Compound, Case, Method, Remark, Coating-induced spin moment change of the ferromagnetic slab [μB per molecule]
bare Ni(111), "ordered monolayer of the phosphonic acid C7H9O3P (R-PO(OH)2 → RPO3H* + ½ H2, R = benzyl), 3.85 molecules per nm², 2 per cell", BEEF-vdW on rev-vdW-DF2 geometries, not checked against measurements; uncertain by about 0.2 μB, 0.2
bare Co(0001), "ordered monolayer of the carboxylic acid C8H8O2 (R-COOH → RCOO* + ½ H2, R = benzyl), 3.17 molecules per nm², 1 per cell", BEEF-vdW on rev-vdW-DF2 geometries, not checked against measurements; uncertain by about 0.2 μB, 0.1